We ran r2SCAN on a Ga atom (bonded to 4 O; 3.23 Å from the defect) at interstitial H (charge -1; as H on metal; nearest metals In at 1.8 Å, Zn at 2.0 Å, Ga at 2.9 Å, Ga at 3.0 Å and Ga at 3.2 Å) in InGaZnO₄ (amorphous) (remark: not checked against measurements; a learned potential made the glass; usually not the lowest form at this charge; includes a lasting rearrangement of the glass; without the cell's charged background, about 0.2 eV higher per unit of positive charge; with the core hole its sign may differ) and found that its initial-state Ga 1s binding-energy shift (relative to its element's mean in the defect-free film) is 0.00 eV and its initial-state Ga 1s binding-energy shift (relative to the same atom without the defect) is -0.21 eV.